First-principles data

* corundum (aluminium oxide), carbon–silicon complex (C_O–Si_Al), charge -3, atom: Al with 5 O at 1.77 to 2.22 Å and 1 C at 1.89 Å, 1.9 Å from the defect: r2SCAN meta-GGA ground-state Bader charge of Al 2.47 e, defect-induced change in the Bader charge on aluminum -0.04 e